Simulation summary

Compound	Space group	Method	Result
BaHAt	#187	HSE06 with spin-orbit coupling	ΔE_valley (VBM, HSE06) 0.000 meV
lead lanthanum bismuth oxide (PbLaBiO4)	#107	HSE06 with spin-orbit coupling	ΔE_valley (VBM, HSE06) 49 meV
AuSbTe	Pca21	HSE06 with spin-orbit coupling	ΔE_valley (VBM, HSE06) 0.000 meV; offset of the smallest direct gap above the band gap from the HSE06 hybrid functional with spin-orbit interaction 0.13 eV
AtO3H	#19	HSE06 with spin-orbit coupling	ΔE_valley (VBM, HSE06) 99 meV; offset of the smallest direct gap above the band gap from the HSE06 hybrid functional with spin-orbit interaction 0.12 eV
TlBiO2	P2	HSE06 with spin-orbit coupling	ΔE_valley (VBM, HSE06) 7 meV; offset of the smallest direct gap above the band gap from the HSE06 hybrid functional with spin-orbit interaction 0.05 eV
GaNH2	P3m1	HSE06 with spin-orbit coupling	ΔE_valley (VBM, HSE06) 0.000 meV